Computed values

crystal; space group; case; method; remark; surface energy γ [J m⁻²]
SrTi2SnO6; I4mm; (100) surface; r²SCAN; perhaps lowered by a distortion; 1.11
NaCl-type GeAs(311) surface; -; -; PBEsol; -; 0.66
Ge3 In3 Li2(031) surface; Imm2; -; r²SCAN; -; 0.69
Ag8 Ba1(150) surface; Cmcm; -; r²SCAN; -; 0.75
Ga4 In1 Mg2(101) surface; Imm2; -; r²SCAN; -; 0.72
Cd2 O8 Te3(100) surface; P1; -; r²SCAN; -; 0.34
F3 N1(301) surface; P2₁3; -; r2SCAN+rVV10; -; 0.08
Co1 Ga1 Ge2 Mg2(110) surface; P4̄m2; spin-unpolarized; r²SCAN; -; 0.79
Ge1 Nb4 Ni1(100) surface; I422; spin-unpolarized; r²SCAN; -; 2.70
Ba2 Cs1 F1 O4 Si1(110) surface; I4/mcm; -; r²SCAN; -; 0.62
I2 Tl1(013) surface; P2₁/c; -; r2SCAN+rVV10; -; 0.21
Ga4 Sb3 Sn1(112) surface; I4̄2m; -; r²SCAN; -; 0.57